Calculated properties

| crystal | symmetry | system | method | defect's Huang-Rhys factor | room-temperature width of the acceptor's emission band [eV] |
|---|---|---|---|---|---|
| Ag2CdSnSeS3 | #8 | Pd at the Ag position (PdAg) | the study of a defect (r²SCAN+rVV10, along one configuration coordinate) | 6.3 | 0.22 |
| NbSe2Br2 | #2 | Zr at the Nb position (ZrNb) | the study of a defect (r²SCAN+rVV10, along one configuration coordinate) | 9.6 | 0.28 |
| CdGaON | #29 | Zn at the Ga position (ZnGa) | the study of a defect (r²SCAN, along one configuration coordinate) | 5.3 | 0.34 |
| ordered Mg0.5Cd0.5Se | #115 | Li at the Mg position (LiMg) | the study of a defect (r²SCAN+rVV10, along one configuration coordinate) | 18.8 | 0.38 |